Simulation summary

| compound | symmetry | case | theory | remark | result |
|---|---|---|---|---|---|
| diamond cubic elemental silicon | Fd-3m, cubic | substitutional nitrogen impurity complexed with the carbon interstitial, charge -1, C1 symmetry, local vibrational mode: the 3rd highest of 5 | r2SCAN meta-GGA | - | Δω$_{harm}$ (¹⁴N → ¹⁵N at the defect N) -2.0 cm-1; ¹²C→¹³C isotope shift of the harmonic frequency for the defect's C atom -19.4 cm-1 |
| vacuum-separated Hf$_{0.5}$Zr$_{0.5}$O$_{2}$ (111) slab containing 4 cation planes and constructed from the non-centrosymmetric orthorhombic structure (space group Pca2_1) | - | P ∥ c, alternating Hf/Zr planes, 1 × (OH⁻ on the P+ face, H⁺ on the P− face) adsorbed per 45 Å² | PBEsol on r2SCAN+rVV10 geometries | not checked against measurements; sensitive to the arrangement of H | vacuum-level shift on going from the negatively to the positively polarised face 0.44 eV |
| gas-phase reaction B(NEt2)3 → BH(NEt2)2 + EtN=CHMe | - | - | ωB97M(2)//PBE0-D3(BJ) | not checked against measurements | ΔH(298 K) of reaction 133.1 kJ mol⁻¹ |
| MFM capacitor at V = 0 (film: Pca21 Hf$_{0.5}$Zr$_{0.5}$O$_{2}$ (001), both electrodes: W (110)) | - | 8 cation planes thick, ordered alloy, bcc W strained to fit the film, abrupt single-domain model, polarization counted from cubic fluorite, with Y in place of all the outermost cations and 1/2 O removed for each outermost cation at its top interface, polarized toward the top interface, planes counted from the interface that the polarization points away from | r2SCAN+rVV10 | not checked against measurements | PDOS of cation plane 7 at the Fermi level 0.012 per eV per cation; PDOS of cation plane 8 at the Fermi level 0.22 per eV per cation |
| hydroxylated monoclinic ZrO$_{2}$ (-111) facet with 4.5 μ-OH groups per nm² | - | surface Zr atom (bonded to 6 O, and to N of the adsorbate; 1.5 Å below the adsorbate-free surface's top heavy atom; one of 2 alike) beside the adsorbed product of the step O-H* + Hf(NEtMe)4 → O-Hf(NEtMe)3* + HNEtMe, adsorbed at an areal density of 0.75/nm² | PBEsol ΔSCF on r2SCAN+rVV10 geometries | its lab check passed, but had no case like this; its calibration, in a metal, may not carry over; the product may have lower forms; less sure for a transition metal in a compound | Zr 3d5/2 core ionization energy (relative to the vacuum level of the surface with no adsorbate, calibrated using one experimental peak) 185.74 eV |
| gaseous Zr(OH)2 | - | name: dihydroxozirconium | CCSD(T)//ωB97X-D3(BJ) | not checked against measurements; a ground state's spin is unsure; not a one-electron transition, so may not be a spectrum's first strong band | vertical ionization potential 6.50 eV |
| monoclinic HfO2 | P21/c | Al on Hf's site next to interstitial H, net spin 1 μB at charge -1 and 0 μB at charge -2, in a metastable form at charge -2 | HSE06 hybrid DFT | one charge is never the lowest (negative U); one charge would lose its carrier to a band; depends on the cell's size | ΔQ (-1/-2) 2.42 amu^½ Å; largest atomic displacement between the -1 and -2 charge states 0.14 Å |
| CoCp(CO)2 adsorbed on TiN(111), with a full layer of O in the places of the next N, and H on one O in three | - | non-dissociative adsorption, θ = 1.08 nm⁻² | vdW-DF2 | not checked against measurements; an idealized termination | electronic adsorption energy ΔE$_{ads}$, exothermic negative -0.80 eV |
| the gas-phase dissociative electron attachment e⁻ + MgI(NH2) → Mg(NH2)⁻ + I | - | - | CCSD(T)//ωB97X-D3(BJ) | not checked against measurements | thermodynamic energy threshold E$_{thr}$ at 0 K 2.40 eV |
| Σ9 (221)[1-10] symmetric tilt grain boundary in diamond-cubic Ge | - | - | HSE06 hybrid DFT | not checked against measurements; may not be converged | W$_{sep}$ 2.38 J/m² |
| cubic boron nitride (BN) | F-43m, cubic | slip by 1/6[11-2] on (111), glide set, p = 2×10²⁰ cm⁻³ | r2SCAN meta-GGA | - | magnitude of the slip vector 1.474 Å |
| cubic elemental tantalum (Ta) | Im-3m, cubic | jump of one solute V atom into a neighboring Ta vacancy, jump vector (0.5, 0.5, 0.5) in fractional coordinates, jump length 2.86 Å | DFT (PBEsol) | not checked against measurements; not relaxed in its magnetic state | activation barrier for the jump 0.68 eV |